Simulation summary

r2SCAN+rVV10 predicts that Ag2HgSiSe3S (Pmn21) has a calculated minimum direct band gap of 0.66 eV.
r2SCAN+rVV10 gives the K2Ca(SeO3)2(0001) surface (No. 166) a surface formation energy of 0.36 J m⁻².
r2SCAN+rVV10 gives Na3Mg2SbS6 (No. 12) a shear modulus of 36 GPa and an elastic modulus of 87 GPa.
hybrid DFT (HSE06) gives CuCdAuSiSe2S2 (No. 4) a calculated energy gap of 2.41 eV.